First-principles data

formula	symmetry	theory	theoretical minimum direct band gap [eV]	theoretical band gap with SOC [eV]
Al<sub>2</sub>Ge<sub>2</sub>O<sub>7</sub>	C2/c, monoclinic	HSE06	5.62	5.62